Computed values

At the PBE0-D3(BJ)/SMD//B3LYP-D4 level, the aqueous cleavage of the Si-N bond of Si(CH3)2(NH2)-NHSiH3 (a cluster model of SiCN) by H3PO4 (3 further explicit waters, etchant at 1 mol/L, associative path) (remark: this method missed its lab check) shows a Gibbs energy of the product complex relative to the separated reactants (25 °C) of -52.6 kJ/mol. According to HSE06-D3(BJ)//r2SCAN+rVV10, the etch step (*Ge)2(*SiH)SiH + HCl(g) → (*Ge)2SiHCl + *SiH2 (HCl breaking the Si-Si dimer bond; Ge in place of two of the site's Si neighbours) on (2×1) Si(100) with H on every dimer atom, one each (1.18 nm² cell) (remark: r2SCAN+rVV10 missed its lab check on barriers) has an activation barrier (from the adsorbed state) of 1.42 eV, a transition-state energy (relative to the separated reactants) of 1.24 eV, a reverse barrier of 2.20 eV and an overall barrier (largest rise from any state to a later one) of 1.42 eV. According to PBEsol ΔSCF on r2SCAN+rVV10 geometries, a C atom (bonded to 3 H and N; one of 8 alike) of intact adsorbed Hf(NMe2)4 on non-crystalline InGaZnO₄ carrying 6.9 OH per nm² of surface (coverage 0.86 per nm²) (remark: not checked against measurements; one small patch, and a learned potential made the glass; the surface is metastable, as it has a lower form) has a core-level C 1s binding-energy shift (relative to C bonded to 3 H and N in gaseous Hf(NMe2)4) of -0.46 eV. At the r2SCAN+rVV10//rev-vdW-DF2 level, the reaction hfac* + N2H4* → Hhfac* + NH2NH* on Rh(211) (Hhfac: hexafluoroacetylacetone (enol), hfac: hexafluoroacetylacetonate) (remark: the same calculation in rev-vdW-DF2 missed its lab check; a lower minimum lies just before the saddle; the slab's lower magnetic state isn't used) shows an activation barrier from the separately adsorbed reactants of 0.46 eV. At the one-shot HSE06 on r2SCAN+rVV10 orbitals and geometries level, a free-standing (100) film of 7 cation layers cut from body-centred tetragonal (P42/mnm) GaN (indexed on a 5.5 × 5.5 × 3.2 Å cell, bare) (remark: not checked against measurements; the k-mesh can miss a band edge) shows an electron affinity (from the bulk band edge, mean of both faces) of 3.33 eV. According to HSE06-D3(BJ)//r2SCAN+rVV10, the reaction H* + Br* → HBr(g) (recombinative desorption) at the two atoms of one dimer (Si-H and Ge-Br) on otherwise unpassivated Si(001)-(2×1) (2.36 nm² cell) (remark: r2SCAN+rVV10 missed its lab check on barriers; a lower path may exist; no saddle was found) has an activation barrier of 2.49 eV. At the DFT-PBEsol level, vacancy-assisted diffusion of substitutional Zn on Ni sites in MnP-type NiSi (path: the lowest for long-range travel along one line) (remark: a rival form or path lies close; not checked against measurements) shows a migration volume (positive if pressure raises the barrier) of 9.9 Å³, a slope of the migration barrier with tensile biaxial strain in the (001) plane of 94 meV/% and a slope of the migration barrier with tensile strain under uniaxial stress along [100] of -65 meV/%. According to DFT (r2SCAN), a S dopant on an O site neighboring a C dopant on an O site in monoclinic HfO₂ (charge +1, at a 3-fold site of O, C1 symmetry, local vibrational mode: the only one, shared by the defect's C and S) (remark: its lab check passed, but had no case like this; may lie within the host's longitudinal optical band) has a harmonic wavenumber of 848 cm-1 and a harmonic wavenumber (³⁴S in place of ³²S at the defect's S) of 844 cm-1. At the LC-ωPBE-D3(BJ)/SMD//B3LYP-D4 level, the breaking of the Si-O bond in a cluster model of SiO₂, Si(OH)₃-OSiH₃, on reaction with HCl in the aqueous phase (3 further explicit waters, etchant at 1 mol/L, its parts already together, associative path) (remark: this method missed its lab check) shows a Gibbs energy barrier at 25 °C (largest rise from the reactants or any minimum reached first) of 89.1 kJ/mol and a log10 of the Eyring rate per bond in s⁻¹ (25 °C, 1 mol/L of preassociated etchant) of -2.8. According to r2SCAN + Boltzmann transport, MnP-structured PtSi(010) dosed with 8.2 O atoms per nm² at random positions and annealed (mean of 2 samples, 134 Å² surface cell) (remark: this method missed its lab check on pure metals) has a diffuseness 1 - p of electron scattering (share of drift momentum lost, 0 if specular) of 0.639, an added resistivity times thickness per surface of a thick film (averaged over current directions) of 18.62 μΩ cm nm, an added resistivity times thickness per surface of a thick film (current along [100]) of 19.79 μΩ cm nm and an added resistivity times thickness per surface of a thick film (current along [001]) of 17.42 μΩ cm nm. At the DFT (r2SCAN) level, missing O atom near the interface of amorphous Al₂O₃ with amorphous SiO₂ (5.2 Å into the amorphous Al2O3 from interface 1, at a site bonded to 4 Al) (remark: one site in one model; a metastable level in HSE06; the glass itself may hold the carrier; a nearby site is lower; a lower state of another sort isn't counted; includes a wider rearrangement of the stack; not converged with the cell's size; a lower structure may be missing; the same calculation in HSE06 missed its lab check) shows a transition level above valence band of amorphous Al2O3 (+2/+1) of 3.78 eV. According to rev-vdW-DF2//r2SCAN+rVV10, ClF₃ adsorbed at the bare (-111) face of monoclinic ZrO₂ (coverage 0.75 per nm², reacted: split into FCl (on O and Zr) and 2 × F (on Zr), 2 Cl-F bonds opened) (remark: not checked against measurements; other products may be lower) has a reactive adsorption energy from the gas (negative if exothermic) of -3.80 eV. According to rev-vdW-DF2, the H-transfer step from adsorbed BHF₂ to the Mo(110) surface, BHF₂* → BF₂* + H* has a B-H distance in the transition state (breaking bond) of 1.79 Å, a magnitude of the transition state's imaginary frequency (rigid slab) of 377 cm-1, a net Bader charge on the adsorbate in the transition state of -0.81 e and a zero-point correction to the forward barrier of -0.10 eV. At the vdW-DF2 level, CF2 adsorbed on TiN(111), with a full layer of O in the places of the next N, and H on one O in three (coverage 1.08 per nm², intact) (remark: not checked against measurements; an idealized termination; at best metastable, as a reacted form is lower in r2SCAN+rVV10) shows an adsorption energy (negative if bound) of -0.29 eV. According to ωB97M-V/SMD//B3LYP-D4 with 12 explicit outer waters, the aqueous equilibrium [NbO(OH)3(H2O)2] + Cl⁻ + H⁺ ⇌ [NbOCl(OH)2(H2O)2] + H2O (remark: not checked against measurements, and ωB97M-V/SMD's mean absolute error on binding constants is 1.8 log units) has a log10 of the equilibrium constant at 25 °C of -0.7 and a standard Gibbs energy of reaction at 25 °C of 4.0 kJ/mol. At the rev-vdW-DF2//r2SCAN+rVV10 level, the reaction C6H11O* + H2O → C6H12O + OH* at a full inhibitor layer of 3-hexyne (bound by hexyne + H* → C6H11*; 2.8 per nm²) on Cu₂O(100) slab with 5.6 bridge-bonded OH per nm² (native Cu oxide model) (1.43 nm² cell) (remark: r2SCAN+rVV10 missed its lab check on layers' densities and losses; the adsorbed and transition states count from slightly different forms of the surface; the reference surface relaxed to a lower form) shows an activation barrier (from the adsorbed state) of 0.89 eV. At the ωB97M-V with measured sublimation enthalpies and rev-vdW-DF2's formation energy of the solid level, the reaction Ru(C6H6)(chd)(g) + 1/3 Si3H8(g) → RuSi(s) + 2 C6H6(g) + 7/3 H2(g) (chd: 1,3-cyclohexadiene) (remark: this method missed its lab check) shows a reaction enthalpy at 298 K of -2.89 eV. At the r2SCAN on r2SCAN+rVV10 geometries level, a surface Cu atom (bonded to 9 Cu, and to O of the adsorbate; 0.1 Å above the adsorbate-free surface's top heavy atom; one of 2 alike) beside intact adsorbed HCHO on bare (111)-oriented copper surface (coverage 1.14 per nm²) shows a Bader charge of Cu (ground state) of 0.18 e and a Bader charge of Cu (with the core hole, counting its charge) of 0.67 e. According to r2SCAN + SOC + Boltzmann transport with a constant relaxation time, TlMo3Te3 in P63/m (r2SCAN structure) (remark: the same calculation in r2SCAN missed its lab check on Hall coefficients for a constant mean free path; without dispersion, so weakly bound layers or chains may lie too far apart; its Fermi surface is small, so slight doping could change this greatly; a component's sign depends on the scattering that is assumed; so anisotropic that a polycrystal's value can lie far from the mean; numerically unsure, as it hardly conducts in one direction) has an ordinary weak-field Hall coefficient at 295 K (negative if electron-like) (field along a) of -46.2 ×10⁻¹⁰ m³/C, an ordinary weak-field Hall coefficient at 295 K (negative if electron-like) (field along c) of -1130 ×10⁻¹⁰ m³/C and an ordinary weak-field Hall coefficient at 295 K (negative if electron-like) (averaged over directions) of -408 ×10⁻¹⁰ m³/C. According to DFT (r2SCAN), a freestanding 1.17-nm-thick (001)-oriented thin film of MoSi₂ in No. 139 (9 atomic layers, both faces Si-terminated and cut 1.29 Å above the next Mo layer, with 9.7 O atoms/nm² adsorbed in an ordered layer on the top face) (remark: this method missed its lab check on elements' work functions; partly reconstructed from the ideal cut) has a work function (mean of the top and bottom faces) of 4.79 eV. According to harmonic transition-state theory on optB88-vdW//rev-vdW-DF2, SiH₂OC(CF₃)(CHC(CF₃)(O))* → SiHOC(CF₃)(CHC(CF₃)(O))* + H* on Ru(0001) (remark: the same calculation in rev-vdW-DF2 missed its lab check on barriers) has a log10 of the backward rate constant in s⁻¹ (300 °C, per site at unit coverages) of 12.2. According to DFT (LDA), zb-AlN:Mg,Ta with Mg on 25% and Ta on 12.5% of cation sites (stress-free, one quasi-random Al30Mg12Ta6N48 cell) (remark: not checked against measurements) has a lattice constant a of 4.476 Å. At the ωB97X-D3(BJ) level, gaseous SbH2Br (name: bromodihydridoantimony) shows a harmonic wavenumber (mode 1 of 6 in ascending order) of 269 cm-1, a harmonic wavenumber (mode 2 of 6 in ascending order) of 618 cm-1, a harmonic wavenumber (mode 3 of 6 in ascending order) of 639 cm-1, a harmonic wavenumber (mode 4 of 6 in ascending order) of 867 cm-1, a harmonic wavenumber (mode 5 of 6 in ascending order) of 2014 cm-1 and a harmonic wavenumber (mode 6 of 6 in ascending order) of 2017 cm-1. At the DFT (LDA) level, Zn₀.₆₇Mg₀.₃₃O (wurtzite), Al content 4.17% of cation sites, compensating cation vacancies 2.08% of cation sites (stress-free, one quasi-random Zn29Mg16Al2O48 cell) (remark: not checked against measurements) shows an electromechanical coupling kt² of 13.4 %.